Simulation summary

Compound & Symmetry & Case & Functional & Result \\
\hline
Hf$_{2}$PdNi$_{3}$Al$_{2}$ & #156 & - & BEEF-vdW & DOS near E$_{F}$ (about ±0.2 eV) 0.606 states/eV per atom \\
CdSr$_{2}$RhO$_{5}$ & #71 & - & vdW-DF2 & DOS near E$_{F}$ (about ±0.2 eV) 0.417 states/eV per atom \\
Ti$_{4}$VIn$_{3}$ & #139 & - & PBEsol & DOS near E$_{F}$ (about ±0.2 eV) 0.624 states/eV per atom \\
titanium digermanide & #139 & same cell size and shape as MoGe$_{2}$ & WC & DOS near E$_{F}$ (about ±0.2 eV) 0.873 states/eV per atom; average electron speed at the Fermi level 4.357 10⁵ m/s \\